crystal	symmetry	case	method	result
SnPbBiSbO4Cl2	Amm2, No. 38	superlattice period 1 + 1	LAK	CBM effective mass 0.45 m_0
CuAuSn	I4/mmm	-	r2SCAN	N(E) within ~0.4 eV of EF 0.292 states/eV per atom
SrPtSi2Ge	I4mm, No. 107	-	r2SCAN	density 7.104 g cm⁻³; average nearest-neighbour interatomic distance 2.611 Å; cell length a 4.368 Å; lattice constant c 10.08 Å; mean interatomic distance between silicon and its 4 nearest neighbouring atoms 2.521 Å
Ni6SnSb	Fm-3m, No. 225	superlattice period 1 + 1	PBEsol	formation energy from the elements -0.22 eV atom⁻¹
ScCoC2	Amm2	-	PBEsol	formation energy from the elements -0.41 eV atom⁻¹
ordered ZnTe0.25S0.25Se0.5	P222_1, No. 17	superlattice period 2 + 2	MS0	orientationally averaged effective hole mass (harmonic average) 0.292 m_0
GeInBiSe	P3m1, No. 156	-	r²SCAN+D3(BJ)	formation energy from the elements -0.25 eV atom⁻¹
Na2SrSeS	P3m1	1 + 1 superlattice	HSE06	CBM effective mass 0.26 m_0